| Compound | Space group | System | Method | Remark | Result | measured |
|---|---|---|---|---|---|---|
| L12 ZrRh3 | Pm-3m | - | PBEsol+DMFT | - | theoretical band gap 0.00 eV | - |
| Ga3AlPAs3 | Amm2 | - | HSE06 | without LO-TO splitting | ω_max(Γ) 382 cm^-1 | - |
| Cr3MnIn2 | P4mm | - | GGA-PBEsol | doubtful | magnetization M 0.15 μ_B/atom | - |
| La4LuSc3O12 | P-1 | - | GGA-PBEsol | - | highest phonon frequency at q = 0 for the cell used in the calculation 654.7 cm^-1; alloy formation enthalpy from the Pnma parent compounds LaLuO3 and LaScO3 6.072 meV per atom | - |
| α-Bi2O3 | P21/c | +1.6% biaxial strain in the (001) plane, other dimensions held | r²SCAN | - | theoretical band gap 2.80 eV | unstrained Bi2O3 (P21/c): band gap = 2.8 eV (approximate) |
| Na2LiTlI4 | Cmmm | - | GGA-PBEsol | without LO-TO splitting | ω_max(Γ) 200 cm^-1 | - |
| BaHfSe3 | P-1 | - | HSE06 | - | lowest zone-center optical phonon frequency (negative if imaginary) 32.21 cm^-1 | - |
| SrMgAl2 | R3m | - | optPBE-vdW | - | average volume per atom 27.6 A^3/atom | - |